Calculated properties

| Formula | Space group | Functional | Remark | Result |
|---|---|---|---|---|
| Al2Fe3Ge | #166 | PET-OMat-S (machine-learned potential) | not the ground state | volume per atom 13 Å³ per atom |
| Zn2InSb2 | #139 | HSE12s | - | DOS within ~0.2 eV of E_F 0.299 states/eV per atom |
| C2Cl4N3Bi | #63 | DFT-LDA | - | E_f -0.1 eV/atom |
| MoPd4 | #166 | RPA@r²SCAN | - | E_f 0.0 eV/atom |